| Crystal | Space group | Method | Result | observed |
|---|---|---|---|---|
| Na<sub>2</sub>MgBeH<sub>6</sub> | No. 225 | r²SCAN | density 1.55 g/cm³; energy above competing phases 115 meV/atom; cohesive energy 2.35 eV/atom | - |
| ScRuSi | No. 62 | r²SCAN | density 6.04 g/cm³; energy above competing phases 32 meV/atom; cohesive energy 5.93 eV/atom; states at Fermi level 0.81 per eV per atom | - |
| Ba<sub>2</sub>NiP | No. 63 | r²SCAN | density 5.81 g/cm³; cohesive energy 3.62 eV/atom; states at Fermi level 0.44 per eV per atom | - |
| SrNi2Si2 | I4/mmm | r²SCAN | density 5.19 g/cm³; cohesive energy 4.65 eV/atom; states at Fermi level 0.57 per eV per atom | - |
| CsKI2 | Fm-3m | r2SCAN+rVV10 | density 4.12 g/cm³; energy above competing phases 43 meV/atom; cohesive energy 2.86 eV/atom | - |
| Cs2Ag2SnS4 | P42/mcm | r²SCAN | density 4.41 g/cm³; energy above competing phases 36 meV/atom; cohesive energy 3.24 eV/atom | Cs2Ag2SnS4 (orthorhombic): density 4.796 g/cm³ (calculated from X-ray cell) |
| CsPbI3 | P4/mmm | r2SCAN+rVV10 | density 5.31 g/cm³; energy above competing phases 81 meV/atom; cohesive energy 2.76 eV/atom | - |
| LuUSi | No. 129 | r²SCAN | density 11.57 g/cm³; energy above competing phases 46 meV/atom; cohesive energy 5.34 eV/atom; states at Fermi level 0.74 per eV per atom | - |
| Cs<sub>7</sub>Li<sub>2</sub>(PO<sub>4</sub>)<sub>2</sub> | No. 2 | GGA-PBE | density 2.71 g/cm³; cohesive energy 3.97 eV/atom; states at Fermi level 0.23 per eV per atom | - |
| CaCuAl<sub>2</sub> | No. 166 | r²SCAN | density 3.54 g/cm³; energy above competing phases 30 meV/atom; states at Fermi level 0.40 per eV per atom | - |